DFT results

Task: estimate the PET-OMAD-S+D3(BJ) (machine-learned potential) result for ordered Cd0.5Mg0.25Zn0.25Te (P-42m).
Answer: alloy formation enthalpy from the P-4m2 parent compounds CdZnTe2 and CdMgTe2 2.924 meV atom⁻¹